DFT results

HfFe5B2 in Immm, Cl substituting for B, 12.5% Cl by DFT (PBEsol) -> density of states within about 0.4 eV of the Fermi level 0.792 states/eV per atom, spin polarisation near the Fermi level -31.99 %, net spin moment of the cell 33.77 μB, largest spin moment on one atom 1.863 μB
GaRh3 in Pm-3m by HSE12s -> theoretical band gap 0.00 eV
As2Ga2InSb in I-4m2, (100) surface, film thickness 10.5 Å by HSE12 -> ionization energy 5.12 eV
C2Hf5N4Ti in P-3m1, neutral Ti_Hf (site 2 of 3), 36 atoms per supercell, pure elements as reference by DFT (r2SCAN) -> formation energy 0.07 eV
HfTi4C2N3 in C2/m by DFT (PBEsol) -> formation energy -1.54 eV/atom
ScZn2Zr in Cmcm by DFT (PBEsol) -> formation energy -0.33 eV/atom
cubic ReO3 in Pm-3m, P substituting for O, 1 in 24 by SevenNet-0 (machine-learned potential) -> substitution energy 3.91 eV
Ni2Rh3 in I4/mmm, Ag_Rh (next to 4 Ni and 8 Rh), 1 in every 15 substituted by DFT (r2SCAN) -> density of states within about 0.4 eV of the Fermi level 1.574 states/eV per atom
AuGeLaSr in F-43m, (110) surface, film thickness 5.3 Å by BEEF-vdW -> electron affinity 2.89 eV
AgIIn2Te3 in Cm, (010) surface, film thickness 8.9 Å by AM05 (remark: doubtful: it includes the strain energy of another functional's geometry) -> surface energy 0.30 J/m2
Cl3MoS in P-1, As_S, 1 in every 8 substituted by r2SCAN+D3(BJ) -> net spin moment of the cell 7 μB, largest spin moment on one atom 0.768 μB
Ag3Cu in P-6m2, (11-20) surface, film thickness 5.6 Å by DFT (r2SCAN) -> surface energy 1.10 J/m2
InPd6Pt2 in Immm by HISS -> theoretical band gap 0.00 eV
Ca2Pt2Ge in Fdd2, (100) surface, 9.7 Å film by HSE12s (remark: doubtful: it includes the strain energy of another functional's geometry) -> surface energy 1.23 J/m2
Sc3Pd2In3 in P-62m, (10-10) surface, 6.4 Å film by PET-MAD-S 1.6 (machine-learned potential) -> surface energy 1.57 J/m2
TaP in I41md, Br substituting for P, 1 in 18 by DFT (PBEsol) (remark: doubtful) -> substitution energy 2.79 eV
BGaN2 in P3m1, (11-20) surface, film thickness 8.6 Å by mTASK -> electron affinity 1.64 eV
S2Ta in R-3m, Ga_Ta, 1 in every 8 substituted by DFT (LDA) (remark: doubtful: it includes the strain energy of another functional's geometry) -> substitution energy 2.46 eV
Ba4BiOP in I4mm by DFT (PBEsol) -> bulk modulus 37 GPa
B4Co4La in P42/n, (001) surface, film thickness 5.6 Å by DFT (r2SCAN) -> mean distance to the nearest neighbour 1.995 Å, distance between the film's outermost nuclei 4.648 Å, shortest distance between two atoms 1.806 Å
L12 Pt3Ti in Pm-3m, (311) surface, film thickness 3.5 Å by PET-MAD-S 1.6 (machine-learned potential) -> surface energy 2.27 J/m2
HgSe in Pmmn, (001) surface, 6.4 Å film by hybrid DFT (HSE06) -> electron affinity 4.21 eV
NbCu2 in P63/mmc, (10-10) surface, 8.4 Å film by hybrid DFT (HSE06) (remark: doubtful: it includes the strain energy of another functional's geometry) -> surface energy 1.80 J/m2
In2NTi6 in P-3m1, (10-10) surface, film thickness 20.4 Å by r2SCAN+D3(BJ)-ATM -> density of states within about 0.2 eV of the Fermi level 1.183 states/eV per atom